{"formula": "Hf4PdCu", "sg": "P4/mmm", "xc": "SevenNet-0 (machine-learned potential)", "shear modulus (Hill average) [GPa]": 24.22, "Young's modulus (Hill average) [GPa]": 68.40, "elastic constant C11 [GPa]": 164.8, "elastic constant C12 [GPa]": 118.2, "elastic constant C13 [GPa]": 111.6, "elastic constant C33 [GPa]": 157.5}
{"formula": "Ag2CuSbS4", "sg": "I-42m", "xc": "PET-OMAD-S (machine-learned potential)", "shear modulus (Hill average) [GPa]": 16.67, "Young's modulus (Hill average) [GPa]": 46.05, "elastic constant C11 [GPa]": 73.07, "elastic constant C12 [GPa]": 55.37, "elastic constant C13 [GPa]": 60.30, "elastic constant C33 [GPa]": 88.86}
{"formula": "Hg3ZnSe3Te", "sg": "R3m", "xc": "PBEsol", "shear modulus (Hill average) [GPa]": 16.29, "Young's modulus (Hill average) [GPa]": 44.16, "elastic constant C11 [GPa]": 75.18, "elastic constant C12 [GPa]": 37.94, "elastic constant C13 [GPa]": 36.54, "elastic constant C33 [GPa]": 85.99}
{"formula": "Sr3AsBr3", "sg": "Pm-3m", "xc": "PET-OMAD-S+D3(BJ) (machine-learned potential)", "shear modulus (Hill average) [GPa]": 20.19, "Young's modulus (Hill average) [GPa]": 50.88, "elastic constant C11 [GPa]": 92.19, "elastic constant C12 [GPa]": 6.99, "elastic constant C44 [GPa]": 11.61, "Poisson's ratio (Hill average)": 0.260}
{"formula": "ZrTa2Al4", "sg": "I4/mmm", "xc": "PBEsol", "shear modulus (Hill average) [GPa]": 95.94, "Young's modulus (Hill average) [GPa]": 235.2, "elastic constant C11 [GPa]": 244.1, "elastic constant C12 [GPa]": 107.9, "elastic constant C13 [GPa]": 76.95, "elastic constant C33 [GPa]": 273.7}
{"formula": "Nb10AgAu", "sg": "C2/m", "xc": "MACE-MPA-0 (machine-learned potential)", "shear modulus (Hill average) [GPa]": 41.70, "Young's modulus (Hill average) [GPa]": 115.2, "Poisson's ratio (Hill average)": 0.382, "longitudinal speed of sound in a polycrystal [km/s]": 4.809, "transverse speed of sound in a polycrystal [km/s]": 2.102, "elastic Debye temperature [K]": 269.2}
{"formula": "ZrTaW8", "sg": "P-1", "xc": "PET-MAD-S 1.6 (machine-learned potential)", "shear modulus (Hill average) [GPa]": 102.0, "Young's modulus (Hill average) [GPa]": 263.2, "Poisson's ratio (Hill average)": 0.290, "longitudinal speed of sound in a polycrystal [km/s]": 4.448, "transverse speed of sound in a polycrystal [km/s]": 2.420, "elastic Debye temperature [K]": 315.0}
{"formula": "SnPbHgO2Cl2", "sg": "Cm", "xc": "MACE-MPA-0 (machine-learned potential)", "shear modulus (Hill average) [GPa]": 10.31, "Young's modulus (Hill average) [GPa]": 26.97, "highest zone-centre vibration of the computed cell [cm⁻¹]": 498.1, "Poisson's ratio (Hill average)": 0.308, "longitudinal speed of sound in a polycrystal [km/s]": 2.381, "transverse speed of sound in a polycrystal [km/s]": 1.254}
{"formula": "K2CdBr4", "sg": "C2/m", "xc": "vdW-DF2", "shear modulus (Hill average) [GPa]": 7.74, "Young's modulus (Hill average) [GPa]": 20.14, "Poisson's ratio (Hill average)": 0.301, "longitudinal speed of sound in a polycrystal [km/s]": 2.759, "transverse speed of sound in a polycrystal [km/s]": 1.471, "elastic Debye temperature [K]": 151.2}
{"formula": "Sc3Ga", "sg": "Pm-3m", "xc": "SevenNet-0 (machine-learned potential)", "shear modulus (Hill average) [GPa]": 11.77, "Young's modulus (Hill average) [GPa]": 33.45, "elastic constant C11 [GPa]": 76.44, "elastic constant C12 [GPa]": 67.11, "elastic constant C44 [GPa]": 21.46, "Poisson's ratio (Hill average)": 0.421}
{"formula": "AlAsO4", "sg": "I-4", "xc": "PBEsol", "shear modulus (Hill average) [GPa]": 17.66, "Young's modulus (Hill average) [GPa]": 41.64, "elastic constant C11 [GPa]": 55.03, "elastic constant C12 [GPa]": -11.48, "elastic constant C13 [GPa]": 16.68}
{"formula": "MgNdCo2P2", "sg": "P-3m1", "xc": "SevenNet-l3i5 (machine-learned potential)", "shear modulus (Hill average) [GPa]": 53.43, "Young's modulus (Hill average) [GPa]": 139.3, "elastic constant C11 [GPa]": 179.7, "elastic constant C12 [GPa]": 82.73, "elastic constant C13 [GPa]": 84.44, "elastic constant C33 [GPa]": 203.8}
{"formula": "LiSi2P3", "sg": "Imm2", "xc": "PBEsol+D3(BJ)", "shear modulus (Hill average) [GPa]": 29.39, "Young's modulus (Hill average) [GPa]": 77.65, "Poisson's ratio (Hill average)": 0.321, "longitudinal speed of sound in a polycrystal [km/s]": 6.878, "transverse speed of sound in a polycrystal [km/s]": 3.532, "elastic Debye temperature [K]": 446.7}
{"formula": "RbO3", "sg": "P21", "xc": "MACE-MPA-0 (machine-learned potential)", "remark": "doubtful: it relaxed to a cell whose proportions differ from the given one's by over 8%", "shear modulus (Hill average) [GPa]": 9.15, "Young's modulus (Hill average) [GPa]": 23.67, "Poisson's ratio (Hill average)": 0.293, "longitudinal speed of sound in a polycrystal [km/s]": 3.318, "transverse speed of sound in a polycrystal [km/s]": 1.795, "elastic Debye temperature [K]": 221.6}
{"formula": "SrSnO3", "sg": "R-3", "xc": "PBEsol", "shear modulus (Hill average) [GPa]": 47.03, "Young's modulus (Hill average) [GPa]": 124.6, "elastic constant C11 [GPa]": 212.5, "elastic constant C12 [GPa]": 115.7, "elastic constant C13 [GPa]": 71.05}
{"formula": "Be2Si2Bi3Sb", "sg": "C2", "xc": "PET-OMAD-S (machine-learned potential)", "shear modulus (Hill average) [GPa]": 28.95, "Young's modulus (Hill average) [GPa]": 73.12, "Poisson's ratio (Hill average)": 0.263, "longitudinal speed of sound in a polycrystal [km/s]": 3.704, "transverse speed of sound in a polycrystal [km/s]": 2.100, "elastic Debye temperature [K]": 234.6}
{"formula": "CaHfIr", "sg": "P4/nmm", "xc": "PET-OMat-S (machine-learned potential)", "shear modulus (Hill average) [GPa]": 21.54, "Young's modulus (Hill average) [GPa]": 58.43, "elastic constant C11 [GPa]": 112.8, "elastic constant C12 [GPa]": 71.48, "elastic constant C13 [GPa]": 50.13, "elastic constant C33 [GPa]": 71.62}
{"formula": "TiTa3Nb2C3", "sg": "P3m1", "xc": "PET-OMat-S (machine-learned potential)", "shear modulus (Hill average) [GPa]": 92.29, "Young's modulus (Hill average) [GPa]": 241.3, "elastic constant C11 [GPa]": 394.0, "elastic constant C12 [GPa]": 109.9, "elastic constant C13 [GPa]": 115.8, "elastic constant C33 [GPa]": 404.9}
{"formula": "MnBiSbO6", "sg": "P312", "xc": "PBEsol", "remark": "doubtful", "shear modulus (Hill average) [GPa]": 69.13, "Young's modulus (Hill average) [GPa]": 182.3, "highest zone-centre vibration of the computed cell [cm⁻¹]": 508.3, "Poisson's ratio (Hill average)": 0.318, "longitudinal speed of sound in a polycrystal [km/s]": 5.880, "transverse speed of sound in a polycrystal [km/s]": 3.035}
{"formula": "AgHg2GaSe4", "sg": "I-42m", "xc": "PBEsol", "shear modulus (Hill average) [GPa]": 16.23, "Young's modulus (Hill average) [GPa]": 44.37, "elastic constant C11 [GPa]": 69.38, "elastic constant C12 [GPa]": 49.70, "elastic constant C13 [GPa]": 49.16, "elastic constant C33 [GPa]": 65.86}
{"formula": "YScInN3", "sg": "Imm2", "xc": "PBEsol", "shear modulus (Hill average) [GPa]": 105.2, "Young's modulus (Hill average) [GPa]": 264.5, "Poisson's ratio (Hill average)": 0.257, "longitudinal speed of sound in a polycrystal [km/s]": 7.132, "transverse speed of sound in a polycrystal [km/s]": 4.077}
{"formula": "CrNiIrPt", "sg": "Pmmm", "xc": "PET-OMat-S (machine-learned potential)", "shear modulus (Hill average) [GPa]": 120.5, "Young's modulus (Hill average) [GPa]": 305.8, "Poisson's ratio (Hill average)": 0.269, "longitudinal speed of sound in a polycrystal [km/s]": 4.969, "transverse speed of sound in a polycrystal [km/s]": 2.794, "elastic Debye temperature [K]": 389.8}
{"formula": "CsInS2", "sg": "I4/mcm", "xc": "PET-OMAD-S (machine-learned potential)", "shear modulus (Hill average) [GPa]": 12.69, "Young's modulus (Hill average) [GPa]": 31.97, "elastic constant C11 [GPa]": 39.94, "elastic constant C12 [GPa]": 7.49, "elastic constant C13 [GPa]": 5.59, "elastic constant C33 [GPa]": 95.63}
{"formula": "LuInP2O8", "sg": "I-4m2", "xc": "PET-OMAD-S (machine-learned potential)", "shear modulus (Hill average) [GPa]": 64.17, "Young's modulus (Hill average) [GPa]": 162.4, "highest zone-centre vibration of the computed cell [cm⁻¹]": 1032, "energy of mixing from LuPO4 and InPO4 in the I41/amd structure [meV/atom]": 6.895, "Poisson's ratio (Hill average)": 0.265, "longitudinal speed of sound in a polycrystal [km/s]": 5.857}
{"formula": "Pt4SeS3", "sg": "I-42m", "xc": "PET-MAD-S 1.6 (machine-learned potential)", "shear modulus (Hill average) [GPa]": 28.71, "Young's modulus (Hill average) [GPa]": 79.86, "highest zone-centre vibration of the computed cell [cm⁻¹]": 445.0, "energy of mixing from PtS and PtSe in the P42/mmc structure [meV/atom]": 18.48, "Poisson's ratio (Hill average)": 0.391}
{"formula": "MgLaPdSi2", "sg": "I-4m2", "xc": "MACE-MPA-0 (machine-learned potential)", "shear modulus (Hill average) [GPa]": 55.40, "Young's modulus (Hill average) [GPa]": 139.1, "elastic constant C11 [GPa]": 154.1, "elastic constant C12 [GPa]": 50.42, "elastic constant C13 [GPa]": 70.71, "elastic constant C33 [GPa]": 164.8}
{"formula": "NaICl2", "sg": "C2/c", "xc": "LDA", "shear modulus (Hill average) [GPa]": 6.78, "Young's modulus (Hill average) [GPa]": 18.64, "highest zone-centre vibration of the computed cell [cm⁻¹]": 274.7, "Poisson's ratio (Hill average)": 0.375, "longitudinal speed of sound in a polycrystal [km/s]": 3.118, "transverse speed of sound in a polycrystal [km/s]": 1.393}
{"formula": "AgAuBr2Cl2", "sg": "P-1", "xc": "SevenNet-0+D3(BJ) (machine-learned potential)", "shear modulus (Hill average) [GPa]": 3.11, "Young's modulus (Hill average) [GPa]": 8.52, "highest zone-centre vibration of the computed cell [cm⁻¹]": 300.8, "energy of mixing from AgAuCl4 and AgAuBr4 in the C2/c structure [meV/atom]": -1.690, "Poisson's ratio (Hill average)": 0.370}
{"formula": "SrHfF6", "sg": "Fm-3m", "xc": "SevenNet-l3i5 (machine-learned potential)", "shear modulus (Hill average) [GPa]": 17.22, "Young's modulus (Hill average) [GPa]": 46.25, "elastic constant C11 [GPa]": 123.4, "elastic constant C12 [GPa]": 11.92, "elastic constant C44 [GPa]": 5.62, "Poisson's ratio (Hill average)": 0.343}
{"formula": "TaMoRuPt", "sg": "Ama2", "xc": "SevenNet-0 (machine-learned potential)", "remark": "doubtful: the cell is unstable against strain in DFT", "shear modulus (Hill average) [GPa]": 44.00, "Young's modulus (Hill average) [GPa]": 124.8, "Poisson's ratio (Hill average)": 0.418, "longitudinal speed of sound in a polycrystal [km/s]": 4.578, "transverse speed of sound in a polycrystal [km/s]": 1.718, "elastic Debye temperature [K]": 230.5}
{"formula": "Hf2SnS3Se3", "sg": "R3", "xc": "LDA", "shear modulus (Hill average) [GPa]": 22.37, "Young's modulus (Hill average) [GPa]": 56.81, "elastic constant C11 [GPa]": 116.4, "elastic constant C12 [GPa]": 40.78, "elastic constant C13 [GPa]": 18.47, "elastic constant C33 [GPa]": 40.66}
{"formula": "InGaB2As3Sb", "sg": "Cm", "xc": "PET-OMAD-S (machine-learned potential)", "shear modulus (Hill average) [GPa]": 41.56, "Young's modulus (Hill average) [GPa]": 106.1, "highest zone-centre vibration of the computed cell [cm⁻¹]": 596.1, "energy of mixing from In2B2As3Sb and Ga2B2As3Sb in the Cm structure [meV/atom]": 0.387, "Poisson's ratio (Hill average)": 0.277, "Vickers hardness (empirical estimate) [GPa]": 6.275}